Computed values

reaction Co(CO)3(NO)(g) → Co(s) + 3 CO(g) + NO(g)
functional: rev-vdW-DF2
remark: this method missed its lab check, putting depositions too far uphill
ZPE-uncorrected reaction energy (electronic energies only): 3.87 eV
Gibbs free energy of reaction at 200 °C and 1 bar partial pressure of each gas: 1.66 eV
Gibbs free energy of reaction at 300 °C and 1 bar partial pressure of each gas: 1.24 eV
Gibbs free energy of reaction at 400 °C and 1 bar partial pressure of each gas: 0.83 eV

wurtzite BeO with 8.33% Zn on the cation sublattice, fully relaxed, one Be44Zn4O48 SQS, lowest unconstrained polarization switching pathway found for 48 f.u.
functional: r2SCAN+rVV10
V‡ per cation site: 14.69 Å^3
saddle-point c/a ratio: 1.653
calculated electronic band gap (at the transition state): 6.39 eV